Computed values

A neutral Nb-on-Mo antisite (next to 6 Se) in a sheet of NbMo2SSe5 (27-atom cell) was studied in HSE12, where its D(E) averaged from about 0.4 eV below to about 0.4 eV above EF equals 0.149 states/eV per atom.
HfTi₄NbN₆ (P4mm) was studied in DFT-r2SCAN, where its lattice parameter along the a axis equals 3.064 Å and its cell parameter along the c axis equals 12.97 Å.
Within DFT-PBEsol, a (010) slab of BaAgF₆ (C2/m) (slab thickness = 7.7 Å) is found to have a specific surface energy of 0.15 J/m^2.
Within DFT-r2SCAN, the (100) surface of RhPt5 (Cmmm) (9.7 Å film) is found to have a D(E) averaged from about 0.2 eV below to about 0.2 eV above EF of 1.746 states/eV per atom.